formula  space group  system  method  remark  surface energy [J/m²]
tetragonal CrB  I41/amd  (110) surface, 5.1 Å film  r2SCAN+rVV10  doubtful: it includes the strain energy of another functional's geometry  3.38